Computed values

formula, space group, system, theory, remark, result
Pd5MnGe, P4/mmm, -, r2SCAN, -, highest magnetic moment on any atom 4.21 μB; magnetisation μ0M 0.00 T; absolute spin polarisation at the Fermi level 0.00 %; energy by which FM order is favored over the best competing order -10 meV per magnetic atom
ZnIr2Zr, Fm-3m, -, r2SCAN, -, total magnetic moment per atom 0.00 μB/atom
Hf2NaN3, Cmcm, -, r2SCAN, -, B0 133 GPa
Mg2GeO4, Fd-3m, "neutral O vacancy, O-rich", HSE06, -, E_f 4.78 eV
Pd6FeSc, P4/mmm, elements: metals, r2SCAN, -, ΔE for the lowest-energy site swap of two unlike atoms 0.01 eV
(112) Al2UGe surface, P4/mmm, -, r2SCAN, -, surface formation energy 1.13 J/m²
wurtz-stannite Ag2HgGeS4, Pmn21, (120) surface, r2SCAN, -, surface formation energy 0.20 J/m²
N8O16BiSb7F48, Immm, -, optB86b-vdW, -, total magnetic moment per atom 0.00 μB/atom
Pd6CoFe, P4/mmm, -, r2SCAN, -, B0 182 GPa
(010) Pd3Mg2Y3 surface, Cmcm, -, r2SCAN, -, E_vac − EF 3.34 eV
Ba2AuBi, Fm-3m, -, HSE06, -, calculated electronic band gap 0.75 eV
nordenskiöldine (CaSnB2O6), -, "ion: H, by: interstitial, directions: 3", "a search for hops corrected in HSE06 (with a learned potential, which alone relaxed some or all structures)", -, 3D migration barrier of interstitial H (HSE06) 0.936 eV
CaOsO3, Pnma, -, r2SCAN, the magnetic order is undecided, highest magnetic moment on any atom 0.94 μB; magnetisation μ0M 0.00 T; absolute spin polarisation at the Fermi level 0.00 %; energy by which FM order is favored over the best competing order -3 meV per magnetic atom
Zr3Lu4O12, P-1, -, r2SCAN, -, cell volume per atom 12.7 Å^3/atom
V5Ge, Cmmm, (131) surface, r2SCAN, -, surface formation energy 2.44 J/m²
(010) La5Sb4I surface, Immm, -, r2SCAN+rVV10, -, surface formation energy 0.63 J/m²